DFT results

Q: What does r2SCAN+rVV10 give for a Cl atom (in Cl2H2O2V; bonded to V; accepting an H bond from O) of the adsorbed product of the step O-VOCl2* + H2O → O-VCl2(OH)2* (earlier: VOCl3 binds at O-H and loses Cl as HCl) on α-cristobalite SiO2(101) with 4.9 single silanols per nm² (coverage 0.61 per nm²) (remark: the product may have lower forms)?
A: The bond length d(Cl-V) is 2.38 Å, the length of the hydrogen bond accepted from oxygen, measured between H and the acceptor is 2.27 Å and the vertical position with respect to the top non-H surface atom prior to adsorption is 2.6 Å.

Task: estimate the hybrid DFT (HSE06) result for lutetium incorporated on the hafnium sublattice paired with niobium incorporated on the hafnium sublattice in monoclinic HfO₂ (charge -1, spin 1/2, about C1 symmetry, nucleus: Hf with 7 O at 2.01 to 2.27 Å, 3.4 Å from the atom with the most spin).
Answer: N↑ − N↓ in the atom's Voronoi cell 0.006 electrons and d-orbital spin population in the atom's PAW sphere 0.005 electrons